When the reaction O-H* + BCl3 → O-BCl2* + HCl on amorphous SiO2 with 4.1 OH per nm² (1.45 nm² cell) is calculated with ωB97M-V//r2SCAN+rVV10 (remark: r2SCAN+rVV10 missed its lab check on barriers; one patch of a glass that a learned potential made; the slab has a lower form), the activation barrier from the adsorbed state is 0.37 eV and the apparent barrier (transition state vs. separated reactants) is -0.43 eV.

We ran r2SCAN+rVV10 on the etch step (*Ge)2GeF2 + HF(g) + NH3(g) → (*Ge)GeF3 + *GeH + NH3(g) (HF breaking the Ge-Ge back bond, with NH3 as the proton's relay; once the site has reacted with 1 HF) on hydrogen-terminated germanium (111) with one Ge-H bond per top-layer atom (1.25 nm² slab model) (remark: this method missed its lab check on barriers) and found that its activation energy from the adsorbed state is 1.45 eV, its E(TS) − E(separated reactants) is 0.34 eV and its E(TS) − E(adsorbed products) is 0.74 eV.

When the etch step *AlF + HCl(g) → *AlF-Cl + H (on 1 O) (HCl splitting its H-Cl bond) on a-Al₂O₃ (7.2 F/nm²) (at a site with one Al that starts bonded to F at 1.78, O at 1.80, O at 1.88, O at 1.88 and O at 1.88 Å, 1.11 nm² cell) is calculated with r2SCAN+rVV10 (remark: not checked against measurements; a lower path may exist; a surface atom is also pulled from its site; one patch of a glass that a learned potential made; one site of one small amorphous model; the surface is metastable, as it has a lower form), the activation energy from the adsorbed state is 0.40 eV, the E(TS) − E(separated reactants) is -0.28 eV and the reverse barrier is 0.87 eV.

When the etch step HCl(g) → Cl (on 1 Hf) + H (on 1 O) (HCl splitting its H-Cl bond, starting over Hf and O) on fluorinated monoclinic HfO2(001), with 7.6 bridging F per nm² (A = 1.06 nm² per surface cell) is calculated with r2SCAN+rVV10 (remark: not checked against measurements; no saddle was found; the surface is metastable, as it has a lower form), the activation barrier from the start of the path is 0.00 eV.

We ran optB88-vdW//r2SCAN+rVV10 on the reaction Hf(MeCp)2Me2 → Hf(MeCp)2Me* + Me* (Hf(MeCp)2Me2 = dimethylbis(methylcyclopentadienyl)hafnium) on amorphous TiO₂ with 4.1×10¹⁴ OH/cm² (slab cell with a surface area of 1.46 nm²) (remark: r2SCAN+rVV10 missed its lab check on barriers; a lower path may exist; one patch of a glass that a learned potential made; the saddle may be that of another motion) and found that its activation barrier from the adsorbed state is 0.75 eV, its apparent barrier (transition state vs. separated reactants) is -0.68 eV and its largest barrier from any local minimum along the path is 0.92 eV.

We ran RPBE//r2SCAN+rVV10 on the reaction Mg (adatom) + Ga (top layer) → Mg (top layer) + Ga (adatom) (an adatom's exchange into the top layer) on clean GaP(110) (1.25 nm² cell) (remark: not checked against measurements) and found that its E_act is 0.99 eV and its backward barrier from an intermediate is 1.01 eV.

When the reaction GeH4(g) → GeH3* + H* (dissociative adsorption) at two neighbouring rebonded atoms at a step's foot (bare Ge and bare Ge) on stepped silicon (001)-(2×1) surface, rebonded SB edge structure, all other surface sites capped by H (lateral cell area of 4.73 nm²) is calculated with r2SCAN+rVV10 (remark: this method missed its lab check on barriers), the activation energy from the adsorbed state is 0.11 eV, the apparent activation energy (TS relative to the separated reactants) is -0.18 eV and the reverse barrier is 1.93 eV.

We ran ωB97M-V//r2SCAN+rVV10 on the reaction C4H11O3Si* + H* → C4H10 + H2O3Si* at a full inhibitor layer of butyltrihydroxysilane (bound by Si(nBu)(OH)3 + NH2* → SiC4H11O3* + NH3; 3.4 per nm²) on NH₂/NH-terminated amorphous Si₃N₄ (4.3 NH₂/nm², 4.3 NH/nm²) (slab cell with a surface area of 1.16 nm²) (remark: r2SCAN+rVV10 missed its lab check on layers' densities and losses; its edge-sharing tetrahedra may be unusually reactive; one patch of a glass that a learned potential made; the slab has a lower form) and found that its ΔE‡ is 3.21 eV, its reaction energy excluding product desorption is -0.28 eV, its reaction energy with products at infinite separation is 0.04 eV and its desorption energy of the gaseous by-product is 0.32 eV.

When the reaction B2H6(g) → BH3* + BH3(g) (dissociative adsorption) at the two atoms of one dimer (bare Si and bare Si) on 2×1-reconstructed Si(001), otherwise Br-terminated (lateral cell area of 2.36 nm²) is calculated with RPBE//r2SCAN+rVV10 (remark: r2SCAN+rVV10 missed its lab check on barriers; the saddle covers only part of the step), the activation energy from the adsorbed state is 0.23 eV, the apparent activation energy (TS relative to the separated reactants) is 0.41 eV and the energetic span of the reaction path, desorption included (largest rise from any state to a later one) is 0.41 eV.

We ran rev-vdW-DF2//r2SCAN+rVV10 on the reaction O-InMe2* + H2O → O-InMe(OH)* + CH4 (co-reactant's ligand exchange; following O-H* + InMe3 → O-InMe2* + CH4; the grafted In is bonded to one O and one OH of the surface) on hydroxylated wurtzite ZnO(0001), with 5.6 bridging OH per nm² (1.08 nm² cell) (remark: r2SCAN+rVV10 missed its lab check on barriers; the polar slab has an unscreened field) and found that its activation energy from the adsorbed state is 1.01 eV, its apparent activation energy (TS relative to the separated reactants) is -0.05 eV and its reverse activation barrier measured from the adsorbed final state is 1.35 eV.

We ran r2SCAN+rVV10 on the reaction Ga(CH3)3(g) → Ga(CH3)2* + CH3* (dissociative adsorption; Ga(CH3)2 goes to the N atom and CH3 to the Al atom) at two bonded surface atoms (bare Al and bare N) on clean GaN(10-10) (1.32 nm² cell) (remark: this method missed its lab check on barriers; no saddle was found) and found that its E_a (relative to the path's starting point) is 0.00 eV.

When the reaction H2(g) + Cl* → H* + HCl(g) (exchange with a surface group; the two bonds swap partners) at a surface Si atom on otherwise H-covered 4H-SiC(0001) (a neighbouring Si bears H, 0.98 nm² cell) is calculated with rev-vdW-DF2//r2SCAN+rVV10 (remark: not checked against measurements), the activation energy from the adsorbed state is 2.50 eV, the apparent activation energy (TS relative to the separated reactants) is 2.46 eV and the reverse activation barrier measured from the adsorbed final state is 1.61 eV.

When the reaction Al(CH3)3(g) + H* → Al(CH3)2* + CH4(g) (exchange with a surface group; the molecule's C atom bonds to the surface group's H atom, and the rest of the molecule stays on the surface) at a surface N atom on H-covered AlN(000-1) (H on three top atoms in four, 1.00 nm² cell) is calculated with HSE06-D3(BJ)//r2SCAN+rVV10 (remark: not checked against measurements), the activation energy from the adsorbed state is 1.42 eV, the apparent activation energy (TS relative to the separated reactants) is -1.05 eV and the reverse activation barrier measured from the adsorbed final state is 1.04 eV.

When the reaction NH2* → NH* + H* (ligand's decomposition on a metal; following NH3 → NH2* + H) on Ru(0001) clean surface (lateral cell area of 1.01 nm²) is calculated with rev-vdW-DF2//r2SCAN+rVV10, the E_act is 0.67 eV and the reverse barrier is 1.30 eV.

We ran RPBE//r2SCAN+rVV10 on the reaction Be (adatom) + Ga (top layer) → Be (top layer) + Ga (adatom) (an adatom's exchange into the top layer) on bare GaN(101̄0) surface (lateral cell area of 1.32 nm²) (remark: not checked against measurements) and found that its E_act is 0.42 eV and its reverse barrier is 2.67 eV.

When the reaction O-H* + BCl3 → O-BCl2* + HCl on NH₂/OH/NH-terminated amorphous Si₂N₂O (1.7, 3.4 and 3.4 groups/nm², respectively) (slab cell with a surface area of 1.18 nm²) is calculated with ωB97M-V//r2SCAN+rVV10 (remark: r2SCAN+rVV10 missed its lab check on barriers; a lower path may exist; a proton moves first, over the path's highest saddle; includes a surface proton's move; its edge-sharing tetrahedra may be unusually reactive; one patch of a glass that a learned potential made; the slab has a lower form), the activation barrier from the adsorbed state is 0.28 eV.

We ran rev-vdW-DF2//r2SCAN+rVV10 on the etch step *Ir + *Br → IrBr(g) (the Ir is an adatom, and takes Br from the terrace) on Ir(111) with 1.0×10¹⁴ Br/cm² on its terrace (A = 1.02 nm² per surface cell) (remark: not checked against measurements; its electronic state is in doubt) and found that its E_act is 0.10 eV and its reverse reaction barrier with the products still adsorbed is 0.47 eV.

When the ligand transfer F* + Si(CH3)4 → CH3* + SiF(CH3)3, which hands CH3 to a top In atom (originally bonded to 3 O and 3 F) on F-covered bixbyite In₂O₃(111) with 3.4 F atoms per nm² (A = 1.78 nm² per surface cell) is calculated with ωB97M-V//r2SCAN+rVV10 (remark: r2SCAN+rVV10 missed its lab check on barriers), the activation energy from the adsorbed state is 1.59 eV, the energy of the transition state relative to the isolated reactants is 1.19 eV, the reverse reaction barrier with the products still adsorbed is 1.56 eV and the effective barrier including desorption, defined as the largest rise from any state to a later state is 1.59 eV.

We ran r2SCAN+rVV10 on the reaction PH3(g) + CH3* → PH2* + CH4(g) (exchange with a surface group; the molecule's H atom bonds to the surface group's C atom, and the rest of the molecule stays on the surface) at a surface Ga atom on otherwise clean (2×4)-reconstructed (001) surface of GaP with mixed dimers (H* on an P next to the site, 2.36 nm² cell) (remark: not checked against measurements) and found that its activation energy from the adsorbed state is 1.83 eV, its apparent activation energy (TS relative to the separated reactants) is 1.16 eV and its reverse activation barrier measured from the adsorbed final state is 2.16 eV.

We ran r2SCAN+rVV10 on the reaction SiH2Cl2(g) → SiHCl2* + H* (dissociative adsorption) at the two atoms of one dimer (bare Si and bare Si) on clean Si(001)-2×1 having a lone tin atom in the subsurface position just under the site (lateral cell area of 2.36 nm²) (remark: this method missed its lab check on barriers) and found that its activation energy from the adsorbed state is 0.16 eV, its apparent activation energy (TS relative to the separated reactants) is -0.23 eV, its reverse barrier is 2.12 eV and its ΔE‡_overall, largest rise from any state to a subsequent one is 0.16 eV.

We ran r2SCAN+rVV10 on the ligand transfer F* + HCl → Cl* + HF, which hands Cl to the added Hf atom (originally bonded to 6 F) on HfF4(100) with one added HfF4 unit (1.52 nm² cell) (remark: this method missed its lab check on barriers) and found that its activation energy from the adsorbed state is 0.41 eV, its energy of the transition state relative to the isolated reactants is -0.21 eV, its reverse reaction barrier with the products still adsorbed is 0.12 eV and its effective barrier including desorption, defined as the largest rise from any state to a later state is 0.87 eV.

We ran r2SCAN+rVV10 on the reaction SiH4(g) → SiH3* + H* (dissociative adsorption; SiH3 goes to the In adatom and H to the In rest atom) at an adatom and the nearest rest atom (bare In and bare In) on bare InN(0001)-2×2 surface with In adatoms (lateral cell area of 1.30 nm²) (remark: this method missed its lab check on barriers; other bonds change too) and found that its activation energy from the adsorbed state is 0.21 eV, its apparent activation energy (TS relative to the separated reactants) is -0.22 eV, its reverse barrier is 0.51 eV and its ΔE‡_overall, largest rise from any state to a subsequent one is 0.21 eV.

We ran rev-vdW-DF2//r2SCAN+rVV10 on the reaction O-H* + SnI4 → O-SnI3* + HI (first ligand exchange) on hydroxylated rutile SnO₂(110) (4.7 terminal OH nm⁻², 4.7 bridging OH nm⁻²) (lateral cell area of 1.29 nm²) (remark: r2SCAN+rVV10 missed its lab check on barriers; a higher saddle may lie on the way; no saddle was found; other bonds change too; sensitive to the slab's thickness) and found that its activation energy from the adsorbed state is 1.16 eV.

When the ligand transfer O* + NbF5 → O-NbF4* + F*, which hands F to a top Cu atom (originally bonded to 1 O) on clean Cu₂O(111) (A = 1.24 nm² per surface cell) is calculated with rev-vdW-DF2//r2SCAN+rVV10 (remark: not checked against measurements; a higher saddle may lie on the way; a ligand has nearly transferred in the adsorbed state; a lower path may exist; a spin crossing wasn't calculated; a surface atom is also pulled from its site; an electron probably moves on adsorption; its electronic state is in doubt; much of the barrier may be the way back from a partly reacted state; other bonds change too; the surface has already gained unpaired spins), the activation energy from the adsorbed state is 0.77 eV.

We ran rev-vdW-DF2//r2SCAN+rVV10 on the reaction O-H* + MoCl5 → O-MoCl4* + HCl at a full inhibitor layer of trimethoxy(propyl)silane (bound by Si(nPr)(OMe)3 + H* → SiC5H13O2* + CH4O; 1.8 per nm²), less one molecule per cell, on O-terminated TiN(111) with 1 ML O on the sites of the next N layer and H on 1/3 of the O atoms (slab cell with a surface area of 1.62 nm²) (remark: not checked against measurements; the adsorbed precursor is ionized, so this holds only at about one per cell) and found that its activation barrier from the adsorbed state is 0.85 eV.